Formula	Space group	Theory	Result
OsAsTe	No. 14	r²SCAN with spin-orbit coupling	spin splitting at the valence edge in r2SCAN 0.000 meV; Rashba coefficient of the valence edge in r2SCAN 0.00 eV Å; spin splitting at the conduction edge in r2SCAN 0.000 meV; Rashba coefficient of the conduction edge in r2SCAN 0.00 eV Å; valley splitting of the valence edge in r2SCAN 0.000 meV
K2PoTe2	No. 64	r²SCAN with spin-orbit coupling	spin splitting at the valence edge in r2SCAN 0.000 meV; Rashba coefficient of the valence edge in r2SCAN 0.00 eV Å; spin splitting at the conduction edge in r2SCAN 0.000 meV; Rashba coefficient of the conduction edge in r2SCAN 0.00 eV Å; valley splitting of the valence edge in r2SCAN 0.000 meV
TaIrGe	F-43m	r²SCAN with spin-orbit coupling	spin splitting at the valence edge in r2SCAN 43 meV; Rashba coefficient of the valence edge in r2SCAN 0.38 eV Å; spin splitting at the conduction edge in r2SCAN 0.000 meV; Rashba coefficient of the conduction edge in r2SCAN 0.01 eV Å; valley splitting of the valence edge in r2SCAN 0.000 meV
CsCuHfTe2S	No. 63	r²SCAN with spin-orbit coupling	spin splitting at the valence edge in r2SCAN 0.000 meV; Rashba coefficient of the valence edge in r2SCAN 0.00 eV Å; spin splitting at the conduction edge in r2SCAN 0.000 meV; Rashba coefficient of the conduction edge in r2SCAN 0.00 eV Å; valley splitting of the valence edge in r2SCAN 0.000 meV
PbLa2Se4	No. 122	r²SCAN with spin-orbit coupling	spin splitting at the valence edge in r2SCAN 20 meV; spin splitting at the conduction edge in r2SCAN 19 meV; valley splitting of the valence edge in r2SCAN 20 meV
SrZnNF	P4/nmm	r²SCAN with spin-orbit coupling	spin splitting at the valence edge in r2SCAN 0.000 meV; Rashba coefficient of the valence edge in r2SCAN 0.00 eV Å; spin splitting at the conduction edge in r2SCAN 0.000 meV; Rashba coefficient of the conduction edge in r2SCAN 0.00 eV Å; valley splitting of the valence edge in r2SCAN 0.000 meV
Cs4Pb4Sn5	No. 107	r²SCAN with spin-orbit coupling	spin splitting at the valence edge in r2SCAN 24 meV; Rashba coefficient of the valence edge in r2SCAN 0.38 eV Å; share of the valence edge's spins on one axis in r2SCAN 50 %; overall share of the valence edge's spins on one axis in r2SCAN 50 %; spin splitting at the conduction edge in r2SCAN 56 meV
GeSbI2	No. 156	r²SCAN with spin-orbit coupling	spin splitting at the valence edge in r2SCAN 64 meV; spin splitting at the conduction edge in r2SCAN 10 meV; valley splitting of the valence edge in r2SCAN 0.000 meV
demicheleite-(Cl) (BiSCl)	Pnma	r²SCAN with spin-orbit coupling	spin splitting at the valence edge in r2SCAN 0.000 meV; Rashba coefficient of the valence edge in r2SCAN 0.00 eV Å; spin splitting at the conduction edge in r2SCAN 0.000 meV; Rashba coefficient of the conduction edge in r2SCAN 0.00 eV Å; valley splitting of the valence edge in r2SCAN 0.000 meV
BiTeCl	No. 186	r²SCAN with spin-orbit coupling	spin splitting at the valence edge in r2SCAN 164 meV; Rashba coefficient of the valence edge in r2SCAN 1.96 eV Å; share of the valence edge's spins on one axis in r2SCAN 50 %; spin splitting at the conduction edge in r2SCAN 99 meV; Rashba coefficient of the conduction edge in r2SCAN 1.74 eV Å